{"formula": "scandium zirconium nitride (ScZrN₂)", "sg": "P4/mmm", "case": "[110] axis strained uniaxially by -1.5%", "xc": "r²SCAN", "atomic volume [Å³ per atom]": 11.6}
{"formula": "intermetallic TiTaW₂", "sg": "F-43m", "xc": "BEEF-vdW", "average DOS within approximately ±0.2 eV of the Fermi level [states/eV per atom]": 1.157, "mean Fermi speed [10⁵ m/s]": 5.104, "modulus of rigidity (Hill average) [GPa]": 78.75, "E_VRH [GPa]": 211.2, "C11 [GPa]": 322.2, "C12 [GPa]": 171.6}
{"formula": "intermetallic ZrAg₃", "sg": "P6₃/mmc", "xc": "r2SCAN+SOC", "average DOS within approximately ±0.2 eV of the Fermi level [states/eV per atom]": 0.797}
{"formula": "sodium yttrium ruthenium hydride (NaYRuH₆)", "sg": "F-43m", "case": "(111)-plane biaxial strain: -0.8%", "xc": "r²SCAN", "strain-induced change in total energy [meV/atom]": 0.577, "average in-plane stress (tensile positive) [GPa]": -1.236}
{"formula": "strontium gallium nitride (SrGaN)", "sg": "P4/nmm", "xc": "LDA", "average DOS within approximately ±0.2 eV of the Fermi level [states/eV per atom]": 0.178}
{"formula": "Ba₂FO₃Sc", "sg": "P4/nmm", "case": "[001] axis strained uniaxially by -0.8%", "xc": "r²SCAN", "lowest optical-branch frequency at the BZ center (negative for an imaginary mode) [cm⁻¹]": 44.82}
{"formula": "intermetallic Mg₄AuAl", "sg": "I422", "xc": "GGA-PBEsol", "remark": "without LO-TO splitting", "maximum zone-center phonon frequency (no LO-TO splitting) [cm⁻¹]": 326}
{"formula": "Cu2ZnGeS2Se2", "sg": "Fmm2", "xc": "r²SCAN", "lowest optical-branch frequency at the BZ center (negative for an imaginary mode) [cm⁻¹]": 69.97, "lattice thermal conductivity (κxx + κyy + κzz)/3 at 300 K [W m-1 K-1]": 6.673, "direction-averaged lattice contribution to the thermal conductivity at 300 K with every element isotopically pure [W m-1 K-1]": 6.751}
{"formula": "Ag₂MnS₃SeSi", "sg": "Cm", "xc": "PBEsol+SOC", "maximum site-projected spin moment [μ_B]": 4.252, "maximum on-site orbital magnetic moment (absolute value) [μ_B]": 0.004}
{"formula": "calcium gold phosphide (CaAu₄P₂)", "sg": "R-3m", "xc": "LDA", "remark": "doubtful: it includes the strain energy of another functional's geometry", "formation enthalpy [eV/atom]": -0.27}
{"formula": "CNb₂Sb MAX phase", "sg": "P6₃/mmc", "xc": "GGA-PBEsol", "remark": "without LO-TO splitting", "maximum zone-center phonon frequency (no LO-TO splitting) [cm⁻¹]": 617}
{"formula": "intermetallic MgAl₈", "sg": "I4/mmm", "xc": "PET-OMat-S (machine-learned potential)", "formation enthalpy [eV/atom]": 0.01}
{"formula": "C₃Si₂", "sg": "I-4m2", "case": "at p = 2.5 GPa", "xc": "GGA-PBEsol", "remark": "without LO-TO splitting", "maximum zone-center phonon frequency (no LO-TO splitting) [cm⁻¹]": 1017}
{"formula": "GeMg₄SeTe₄", "sg": "I4/mmm", "case": "at p = 4 GPa", "xc": "GGA-PBEsol", "remark": "doubtful", "⟨ε∞⟩": 14.34, "static refractive index n(0) averaged over directions": 3.787}
{"formula": "Lu2RuP", "sg": "Amm2", "xc": "PBEsol+DMFT", "largest screened d-shell local moment in the paramagnetic phase [μ_B]": 0.070, "maximum instantaneous local moment of a d shell [μ_B]": 1.454, "quasiparticle mass enhancement factor m*/mb": 1.064}
{"formula": "AsNa₂S₄Sc", "sg": "P2/m", "case": "with the lattice vectors of Na₂ScSbS₄", "xc": "r²SCAN", "computed Eg^dir [eV]": 1.899}